With r²SCAN+rVV10, we obtain for polar orthorhombic (Pca21) ZrO2 with Gd on 12.5% of the cation sites and Nb on 12.5% of the cation sites (stress-free, one quasi-random Zr24Gd4Nb4O64 cell, uniform polarization reversal through the tetragonal structure) (remark: this method missed its lab check; real films switch at far lower fields) an Ec,int from the path's maximum slope, forward direction of 5.7 MV/cm and an ideal coercive field from the steepest point of the switching energy profile, backward of 6.8 MV/cm. Calculations on Ga,Nb-codoped polar orthorhombic HfO₂ (Pca2₁) with 12.5% Ga and 12.5% Nb on the cation sites (stress-free, one quasi-random Hf24Ga4Nb4O64 cell, uniform polarization reversal with oxygen crossing the cation planes, through Pbcm) with DFT-PBEsol (remark: the same calculation in r2SCAN+rVV10 missed its lab check; real films switch at far lower fields) yield an Ec,int from the path's maximum slope, forward direction of 14.2 MV/cm and an ideal coercive field from the steepest point of the switching energy profile, backward of 13.3 MV/cm. With DFT-r2SCAN, we obtain for Pca2₁ Hf₀.₅Zr₀.₅O₂ with 6.25% Ce on the cation sites ((111) film at +3% biaxial strain, one quasi-random Hf15Zr15Ce2O64 cell, uniform polarization reversal with the polar and spacer layers swapping roles) (remark: the same calculation in r2SCAN+rVV10 missed its lab check; real films switch at far lower fields) an Ec,int from the path's maximum slope, forward direction of 7.6 MV/cm and an ideal coercive field from the steepest point of the switching energy profile, backward of 8.8 MV/cm. With DFT-r2SCAN, we obtain for ZrO₂:Ge in the polar orthorhombic phase at 12.5% cation substitution, the dopants filling adjacent (100) cation planes in turn (stress-free, Zr28Ge4O64 cell, uniform polarization reversal with the polar and spacer layers swapping roles) (remark: the same calculation in r2SCAN+rVV10 missed its lab check; real films switch at far lower fields) an Ec,int from the path's maximum slope, forward direction of 7.2 MV/cm and an ideal coercive field from the steepest point of the switching energy profile, backward of 7.8 MV/cm. With r²SCAN+rVV10, we obtain for wz-GaN with a cation-site B concentration of 16.7% ((0001) film at +3% biaxial strain, one quasi-random Ga40B8N48 cell, uniform polarization reversal through the layered hexagonal structure) (remark: this method missed its lab check; real films switch at far lower fields) an Ec,int from the path's maximum slope, forward direction of 35.3 MV/cm and an ideal coercive field from the steepest point of the switching energy profile, backward of 35.5 MV/cm. With DFT (LDA), we obtain for Pca2₁ Hf₀.₅Zr₀.₅O₂ with 6.25% Ti on the cation sites ((111) film at +2% biaxial strain, one quasi-random Hf15Zr15Ti2O64 cell, uniform polarization reversal through the tetragonal structure) (remark: the same calculation in r2SCAN+rVV10 missed its lab check; real films switch at far lower fields) an Ec,int from the path's maximum slope, forward direction of 10.8 MV/cm and an ideal coercive field from the steepest point of the switching energy profile, backward of 10.7 MV/cm. Calculations on wz-GaN with a cation-site B concentration of 6.25% (stress-free, one quasi-random Ga45B3N48 cell, uniform polarization reversal through the layered hexagonal structure) with r²SCAN+rVV10 (remark: this method missed its lab check; real films switch at far lower fields) yield an Ec,int from the path's maximum slope, forward direction of 38.4 MV/cm and an ideal coercive field from the steepest point of the switching energy profile, backward of 38.5 MV/cm. Calculations on wurtzite GaN with Y on 33.3% of the cation sites ((0001) film at 0% biaxial strain, one quasi-random Ga32Y16N48 cell, uniform polarization reversal through the layered hexagonal structure) with DFT-r2SCAN (remark: the same calculation in r2SCAN+rVV10 missed its lab check; real films switch at far lower fields) yield an Ec,int from the path's maximum slope, forward direction of 27.6 MV/cm and an ideal coercive field from the steepest point of the switching energy profile, backward of 28.2 MV/cm. With DFT-r2SCAN, we obtain for polar orthorhombic (Pca21) Hf0.5Zr0.5O2 with La on 12.5% of the cation sites and compensating vacancies on 3.12% of the O sites (stress-free, one quasi-random Hf14Zr14La4O62 cell, uniform polarization reversal with oxygen crossing the cation planes, through Pbcm) (remark: the same calculation in r2SCAN+rVV10 missed its lab check; includes an atom's hop to another site; real films switch at far lower fields) an Ec,int from the path's maximum slope, forward direction of 16.4 MV/cm and an ideal coercive field from the steepest point of the switching energy profile, backward of 32.7 MV/cm. Calculations on ZrO₂ in the polar orthorhombic Pca2_1 structure with Ge replacing 6.25% of the cations, the dopants filling adjacent (001) cation planes of the polar phase in turn (stress-free, Zr30Ge2O64 cell, uniform polarization reversal with oxygen crossing the cation planes, through Pbcm) with DFT-PBEsol (remark: the same calculation in r2SCAN+rVV10 missed its lab check; real films switch at far lower fields) yield an Ec,int from the path's maximum slope, forward direction of 15.4 MV/cm and an ideal coercive field from the steepest point of the switching energy profile, backward of 15.4 MV/cm. Calculations on polar orthorhombic (Pca21) ZrO2 with La on 6.25% of the cation sites, Ce on 3.12% of the cation sites and compensating vacancies on 1.56% of the O sites (stress-free, one quasi-random Zr29La2CeO63 cell, uniform polarization reversal through the tetragonal structure) with DFT-PBEsol (remark: the same calculation in r2SCAN+rVV10 missed its lab check; real films switch at far lower fields) yield an Ec,int from the path's maximum slope, forward direction of 6.9 MV/cm and an ideal coercive field from the steepest point of the switching energy profile, backward of 4.8 MV/cm. With r²SCAN+rVV10, we obtain for polar o-Hf₀.₅Zr₀.₅O₂ co-doped with cation-site Ta (6.25%) and anion-site N (3.12%) (stress-free, one quasi-random Hf15Zr15Ta2O62N2 cell, uniform polarization reversal with the polar and spacer layers swapping roles) (remark: this method missed its lab check; another path to the same state is lower; real films switch at far lower fields) an Ec,int from the path's maximum slope, forward direction of 15.3 MV/cm and an ideal coercive field from the steepest point of the switching energy profile, backward of 13.7 MV/cm. With r²SCAN+rVV10, we obtain for orthorhombic Pca2_1 Hf₀.₅Zr₀.₅O₂ with Y and Sc on 6.25% and 6.25% of the cation sites and compensating V_O on 3.12% of the O sites (stress-free, one quasi-random Hf14Zr14Y2Sc2O62 cell, uniform polarization reversal with oxygen crossing the cation planes, through Pbcm) (remark: this method missed its lab check; the polar phase is strongly distorted; real films switch at far lower fields) an Ec,int from the path's maximum slope, forward direction of 23.4 MV/cm and an ideal coercive field from the steepest point of the switching energy profile, backward of 22.4 MV/cm. With DFT-PBEsol, we obtain for Hf₀.₅Zr₀.₅O₂ (polar orthorhombic Pca2₁) doped with Sc on 6.25% of the cation sublattice and charge-balanced by vacancies on 1.56% of O sites ((111) film at -3% biaxial strain, one quasi-random Hf15Zr15Sc2O63 cell, uniform polarization reversal with the polar and spacer layers swapping roles) (remark: the same calculation in r2SCAN+rVV10 missed its lab check; real films switch at far lower fields) an Ec,int from the path's maximum slope, forward direction of 9.7 MV/cm and an ideal coercive field from the steepest point of the switching energy profile, backward of 7.3 MV/cm. With DFT-r2SCAN, we obtain for Hf₀.₅Zr₀.₅O₂ (polar orthorhombic Pca2₁) doped with Gd on 6.25% of the cation sublattice and charge-balanced by vacancies on 1.56% of O sites ((111) film at -3% biaxial strain, one quasi-random Hf15Zr15Gd2O63 cell, uniform polarization reversal through the tetragonal structure) (remark: the same calculation in r2SCAN+rVV10 missed its lab check; real films switch at far lower fields) an Ec,int from the path's maximum slope, forward direction of 10.2 MV/cm and an ideal coercive field from the steepest point of the switching energy profile, backward of 4.1 MV/cm. Calculations on polar orthorhombic (Pca21) ZrO2 (stress-free, uniform polarization reversal with oxygen crossing the cation planes, through Pbcm) with r²SCAN+rVV10 (remark: this method missed its lab check; real films switch at far lower fields) yield an Ec,int from the path's maximum slope, forward direction of 13.6 MV/cm and an ideal coercive field from the steepest point of the switching energy profile, backward of 13.6 MV/cm. Calculations on Lu,Nb-codoped polar orthorhombic ZrO₂ (Pca2₁) with 12.5% Lu and 12.5% Nb on the cation sites (stress-free, one quasi-random Zr24Lu4Nb4O64 cell, uniform polarization reversal with the polar and spacer layers swapping roles) with DFT-PBEsol (remark: the same calculation in r2SCAN+rVV10 missed its lab check; another path to the same state is lower; real films switch at far lower fields) yield an Ec,int from the path's maximum slope, forward direction of 11.7 MV/cm and an ideal coercive field from the steepest point of the switching energy profile, backward of 13.4 MV/cm. Calculations on Pca2₁ HfO₂ with 6.25% Si on the cation sites ((001) film at 0% biaxial strain, one quasi-random Hf30Si2O64 cell, uniform polarization reversal through the tetragonal structure) with r²SCAN+rVV10 (remark: this method missed its lab check; the tetragonal structure is distorted; real films switch at far lower fields) yield an Ec,int from the path's maximum slope, forward direction of 11.3 MV/cm and an ideal coercive field from the steepest point of the switching energy profile, backward of 13.6 MV/cm. With DFT-r2SCAN, we obtain for Gd,Ta-codoped polar orthorhombic HfO₂ (Pca2₁) with 3.12% Gd and 3.12% Ta on the cation sites (stress-free, one quasi-random Hf30GdTaO64 cell, uniform polarization reversal through the tetragonal structure) (remark: the same calculation in r2SCAN+rVV10 missed its lab check; real films switch at far lower fields) an Ec,int from the path's maximum slope, forward direction of 19.9 MV/cm and an ideal coercive field from the steepest point of the switching energy profile, backward of 16.2 MV/cm. Calculations on HfO₂ (polar orthorhombic Pca2₁) doped with Er on 6.25% of the cation sublattice and charge-balanced by vacancies on 1.56% of O sites (stress-free, one quasi-random Hf30Er2O63 cell, uniform polarization reversal with the polar and spacer layers swapping roles) with DFT-r2SCAN (remark: the same calculation in r2SCAN+rVV10 missed its lab check; another path to the same state is lower; real films switch at far lower fields) yield an Ec,int from the path's maximum slope, forward direction of 14.0 MV/cm and an ideal coercive field from the steepest point of the switching energy profile, backward of 12.0 MV/cm. Calculations on ZrO₂:La (Pca2₁, La on 6.25% of cation sites, 1.56% of O sites vacant for charge balance), dopants filling adjacent (010) cation planes in turn (stress-free, Zr30La2O63 cell, uniform polarization reversal with the polar and spacer layers swapping roles) with DFT-r2SCAN (remark: the same calculation in r2SCAN+rVV10 missed its lab check; real films switch at far lower fields) yield an Ec,int from the path's maximum slope, forward direction of 10.1 MV/cm and an ideal coercive field from the steepest point of the switching energy profile, backward of 7.9 MV/cm. Calculations on Pca2₁ HfO₂ with 6.25% Ce on the cation sites ((001) film at -2% biaxial strain, one quasi-random Hf30Ce2O64 cell, uniform polarization reversal through the tetragonal structure) with DFT-r2SCAN (remark: the same calculation in r2SCAN+rVV10 missed its lab check; real films switch at far lower fields) yield an Ec,int from the path's maximum slope, forward direction of 17.3 MV/cm and an ideal coercive field from the steepest point of the switching energy profile, backward of 17.0 MV/cm. Calculations on wz-GaN with a cation-site B concentration of 8.33% ((0001) film at +2% biaxial strain, one quasi-random Ga44B4N48 cell, uniform polarization reversal through the layered hexagonal structure) with DFT (LDA) (remark: the same calculation in r2SCAN+rVV10 missed its lab check; real films switch at far lower fields) yield an Ec,int from the path's maximum slope, forward direction of 37.7 MV/cm and an ideal coercive field from the steepest point of the switching energy profile, backward of 37.9 MV/cm. With DFT-r2SCAN, we obtain for wz-GaN with a cation-site Sc concentration of 25% (stress-free, one quasi-random Ga36Sc12N48 cell, uniform polarization reversal through the layered hexagonal structure) (remark: the same calculation in r2SCAN+rVV10 missed its lab check; real films switch at far lower fields) an Ec,int from the path's maximum slope, forward direction of 26.6 MV/cm and an ideal coercive field from the steepest point of the switching energy profile, backward of 26.3 MV/cm.